Computed values

| Formula | Symmetry | Case | Method | Remark | Isotropic ²⁹Si hyperfine coupling a [MHz] | Axial ²⁹Si hyperfine coupling b (A∥ = a + 2b) [MHz] |
|---|---|---|---|---|---|---|
| 4H-carborundum | - | Ga_Si-Mg_Si, 4H polytype, charge -1, spin 1, on the hexagonal site of Si and the quasi-cubic site of Si, about C1 symmetry, nucleus: Si with 4 C at 1.85 to 1.89 Å, 5.02 Å from the atom with the most spin | HSE | the ground state is unsure; the isotropic part lacks core polarization | 14.4 | 0.25 |
| hafnon (hafnium orthosilicate) | - | Sc_Hf defect, charge +1, spin 1, about C1 symmetry, nucleus: Si with 4 O at 1.60 to 1.71 Å, 1.71 Å from the atom with the most spin | DD-PBE0 on HSE06 geometries | a lower, rearranged state exists; the isotropic part lacks core polarization | 13.9 | 0.54 |
| diamond cubic elemental silicon | - | S_Si-Sb_Si, charge 0, spin 1/2, about C3v symmetry, nucleus: Si with 4 Si at 2.36 Å, 4.46 Å from the atom with the most spin, mean of 3 alike | HSE | the cell is far too small for this state; the isotropic part lacks core polarization | -13.9 | 0.05 |
| α-quartz silicon dioxide | P3₂21, no. 154 | Re_Si defect, charge +2, spin 1/2, about C2 symmetry, nucleus: Si with 4 O at 1.58 to 1.73 Å, 3.28 Å from the atom with the most spin, mean of 2 alike | HSE | the isotropic part lacks core polarization | -4.70 | -1.01 |
| β-trisilicon tetranitride | - | Pd_Si defect, charge +1, spin 1/2, about Cs symmetry, nucleus: Si with 4 N at 1.72 to 1.73 Å, 3.15 Å from the atom with the most spin, mean of 2 alike | r2SCAN on HSE06 geometries | the isotropic part lacks core polarization | -7.38 | -1.22 |